First-principles data

| crystal | space group | theory | ΔEf [eV per atom] |
|---|---|---|---|
| GeHfCSn | R3m | PET-OMAD-S (machine-learned potential) | 0.4 |